DFT results

compound	symmetry	case	theory	result
orthorhombic Ca3 Cu2 O5	Immm	Cu 2p3/2 core level	HSE06	binding energy from the valence band top 929.80 eV
stannite-type Cu2ZnGeS4	-	Cu 2p core level, reference: copper, in space group 225	r²SCAN	binding energy from the valence band top 932.43 eV; binding energy shift -0.27 eV; initial state part of the shift -1.19 eV; screening part of the shift 0.92 eV